Within PBEsol, Mn$_{2}$FeGa (No. 123) is found to have a transverse speed of sound in a polycrystal of 3.089 km/s and an elastic Debye temperature of 454.7 K.

Within HSE06, CoNiSi2 (Pmm2) (1 + 1 superlattice) is found to have a net magnetic moment of 0.15 μB per atom.